Within DFT-r2SCAN, a neutral Pd interstitial in Sr3Pd4Sb4 in Immm (33-atom cell, from the pure elements) is found to have a formation enthalpy of 0.03 eV.
A neutral missing S atom (VS) (site 2 of 2) in orthorhombic ordered Mg0.5Zn0.5S in No. 33 (32-atom cell, from the pure elements) was studied in DFT-r2SCAN, where its formation enthalpy equals 4.40 eV.
Within TM, a neutral Te-on-Sb antisite (TeSb) (site 3 of 3) in monoclinic Sb3AsTe3 in No. 12 (42-atom cell) is found to have a DOS near E_F (about ±0.4 eV) of 0.262 states/eV per atom.
Within DFT-HSE06, Lu incorporated on the Mo sublattice (LuMo) (site 1 of 2) in hexagonal MoN in No. 194 (25% Lu) (remark: doubtful: the average over energy may be far from the value at the Fermi level itself, and can even change the other way) is found to have a DOS near E_F (about ±0.4 eV) of 0.287 states/eV per atom.
orthorhombic La3Au2 in No. 69 was studied in DFT-PBEsol, where its elastic-constant Debye temperature T_D equals 160.2 K.
Within DFT-HSE06, Ge substituting for Bi (site 1 of 2) in La4Bi3Te in I4/mmm (1 in 12) is found to have a substitution energy of 0.50 eV.
Within SG4, orthorhombic Pt8CuAg3Ga4 in No. 71 (remark: doubtful: it includes the strain energy of another functional's geometry) is found to have a formation energy from the elements of -0.38 eV per atom.
Sb incorporated on the Bi sublattice (SbBi) in rhombohedral CsRb2BiF6 in No. 146 (1 in 4) was studied in EV93, where its calculated widest DOS gap near the Fermi level E_F equals 4.394 eV and its calculated energy gap between occupied and unoccupied states equals 4.394 eV.
Within PET-OMAD-S (machine-learned potential), HfTiZnGa in I-4m2 is found to have a formation energy from the elements of -0.36 eV per atom.
As incorporated on the Bi sublattice (AsBi) in cubic Cs2LiBiCl6 in No. 225 (1 in 4) was studied in vdW-DF2, where its calculated widest DOS gap near the Fermi level E_F equals 3.351 eV and its calculated energy gap between occupied and unoccupied states equals 3.351 eV.
V substituting for Si in hexagonal WSi2 in P6222 (1 in 18) was studied in optB86b-vdW (remark: doubtful: the moment doesn't fit the electron count, so bands are partly filled on this k-mesh), where its net μ_spin per cell equals 0.815 μB and its largest local spin magnetic moment μ_spin equals 0.631 μB.
Within DFT-HSE06, a (11-20)-oriented trigonal ordered AlAs0.25Sb0.75 surface in No. 156 (6.4 Å film) is found to have a surface formation energy of 0.59 J m-2.
monoclinic Sc3BiSeS5 in No. 11 was studied in PET-OMat-S (machine-learned potential), where its Voigt–Reuss–Hill shear modulus equals 32.62 GPa, its polycrystalline Young's modulus (Hill) equals 84.26 GPa, its highest Γ-point phonon frequency of the simulation cell equals 336.5 cm^-1, its excess enthalpy over a mechanical mixture of P21/m Sc3BiS6 and P21/m Sc3BiSe6 equals -1.511 meV/atom, its isotropic Poisson ratio (VRH) equals 0.291 and its longitudinal acoustic velocity (polycrystalline average) equals 4.981 km/s.
Mn incorporated on the Hf sublattice (MnHf) in orthorhombic SrHfO3 in No. 62 (1 in 8) was studied in r²SCAN+rVV10, where its net μ_spin per cell equals 3 μB and its largest local spin magnetic moment μ_spin equals 2.661 μB.
Within rev-vdW-DF2, a neutral missing Pd atom (VPd) (8-fold site) in tetragonal Pd3AgCu2 in No. 123 (24-atom cell, from the pure elements) (remark: doubtful: it includes the strain energy of another functional's geometry) is found to have a formation enthalpy of 1.12 eV.
Within r²SCAN+D3(BJ)-ATM, a (11-20)-oriented trigonal BaVRuO6 surface in No. 149 (10.2 Å film) (remark: not the ground state) is found to have a conduction band minimum below the vacuum level of 4.79 eV.